First-principles data

Within r²SCAN, SiO2/Si(110):Sb_Si, interface site, abrupt model (1.59×10¹⁴ per cm²) (remark: a nearly equal site gives another shift; includes band bending; an idealized interface; this method failed its lab check) is found to have a potential step from the dopant (rise of SiO2's bands against Si's) of -0.64 eV.
I-42d AgInS2(103) on I-42d AgAlSe2(103), fit 4 was studied in r2SCAN+rVV10, where its work of separation equals 1.50 J/m², its shortest distance across equals 2.26 Å and its interface dipole equals -0.55 eV.
an Y5Sn3 contact to ZnO(000-1) was studied in r²SCAN, where its interface energy equals -4.52 J/m².
Within r²SCAN, CuAl2 on CdS(0001) is found to have an interface energy of 0.15 J/m².